Simulation summary

VOF<sub>2</sub>·H<sub>2</sub>O (Imm2, No. 44) by r²SCAN+rVV10 → max. atomic moment 0.71 Bohr magnetons, magnetization 0.00 T, ferromagnetic stabilization energy relative to the lowest competing magnetic order -30 meV per magnetic atom
CoNpTe (F-43m) by r²SCAN+rVV10 → max. atomic moment 3.42 Bohr magnetons, magnetization 0.00 T, ferromagnetic stabilization energy relative to the lowest competing magnetic order -14 meV per magnetic atom
MgMn(CO<sub>3</sub>)<sub>2</sub> (P2/c, No. 13) by r²SCAN+U → max. atomic moment 4.26 Bohr magnetons, magnetization 0.00 T, ferromagnetic stabilization energy relative to the lowest competing magnetic order -6 meV per magnetic atom
NaCa3RuO6 (R-3c) by r²SCAN → max. atomic moment 1.55 Bohr magnetons, magnetization 0.00 T, ferromagnetic stabilization energy relative to the lowest competing magnetic order -30 meV per magnetic atom
spinel CdFe<sub>2</sub>O<sub>4</sub> by r²SCAN+rVV10 → max. atomic moment 3.90 Bohr magnetons, magnetization 0.00 T, ferromagnetic stabilization energy relative to the lowest competing magnetic order -60 meV per magnetic atom
Zr3Fe2H9 (P2/m) by r²SCAN → max. atomic moment 1.34 Bohr magnetons, magnetization 0.00 T, absolute value of the spin polarization at E<sub>F</sub> 0.0 %, ferromagnetic stabilization energy relative to the lowest competing magnetic order -22 meV per magnetic atom
NaMn<sub>3</sub>O<sub>6</sub> (Cmcm, No. 63) by r²SCAN (remark: the magnetic order is undecided) → max. atomic moment 3.18 Bohr magnetons, magnetization 0.00 T, ferromagnetic stabilization energy relative to the lowest competing magnetic order -25 meV per magnetic atom
Ra<sub>2</sub>BiCoO<sub>6</sub> (I4/mmm, No. 139) by r²SCAN+U → max. atomic moment 2.82 Bohr magnetons, magnetization 0.00 T, ferromagnetic stabilization energy relative to the lowest competing magnetic order -106 meV per magnetic atom